Au8Ga3Sn2 intermetallic (C2/m, #12); DFT (PBEsol); N(E) within ~0.4 eV of EF 0.310 states/eV per atom; Hill shear modulus 23.88 GPa; Young's modulus E in the Hill approximation 65.68 GPa; VRH Poisson's ratio 0.375; longitudinal sound speed in the polycrystalline material 3.051 km/s; polycrystalline transverse sound velocity 1.363 km/s
Ga6NAs4Sb (Cm, #8), neutral vacant As site (site 2 of 4), 36 atoms/cell; r2SCAN meta-GGA; N(E) within ~0.4 eV of EF 0.111 states/eV per atom
Yb4Ni8Sn3Pb intermetallic (P4/mmm, #123); HISS (remark: doubtful); N(E) within ~0.4 eV of EF 0.470 states/eV per atom
barium titanium oxide Ba2Ti5O9 (P4/mmm, #123), substitutional Sr impurity at the Ba site, sublattice concentration 1/4; r2SCAN+SOC; N(E) within ~0.4 eV of EF 0.332 states/eV per atom
Nb2Mo5W (Immm); HSE06 hybrid DFT; N(E) within ~0.4 eV of EF 0.386 states/eV per atom; E_mix (ref. NbMo3 and NbW3, both Immm) 6.247 meV/atom
titanium vanadium aluminum carbide Ti3VAl2C2 (P-3m1, #164), substitutional B impurity at the C site (site 2 of 3), 8.33% B substitution; HSEsol; N(E) within ~0.4 eV of EF 0.304 states/eV per atom
LiCu3MnSe4 (P-43m), neutral Cu vacancy, 36-atom cell; r2SCAN meta-GGA; N(E) within ~0.4 eV of EF 0.541 states/eV per atom; spin polarization P close to the Fermi level 55.48 %; net magnetic moment of the simulation cell (spin only) 11.02 μB; largest atomic spin magnetic moment 3.755 μB
CaLa2InO (P4/mmm); r2SCAN+D3(BJ); N(E) within ~0.4 eV of EF 0.534 states/eV per atom